Crystal  System  Functional  Result
gaseous Ru(CO)3(PH3)⁻  doublet, anion of: tricarbonyl(phosphine)ruthenium  ωB97X-D3(BJ)  Hirshfeld charge on Ru 0.00 e; minimum Hirshfeld charge on a single CO ligand -0.32 e; highest sum of the C and O Hirshfeld charges within one carbonyl ligand -0.27 e; Hirshfeld charge of the phosphine ligand -0.09 e; Hirshfeld spin population on the Ru atom 0.55; lowest Hirshfeld spin population among the carbonyl ligands 0.06
gaseous Ru(cod)(CO)3  name: tricarbonyl(1,5-cyclooctadiene)ruthenium  ωB97X-D3(BJ)  Hirshfeld charge on Ru 0.27 e; Hirshfeld charge on the 1,5-cyclooctadiene ligand -0.08 e; minimum Hirshfeld charge on a single CO ligand -0.07 e; highest sum of the C and O Hirshfeld charges within one carbonyl ligand -0.02 e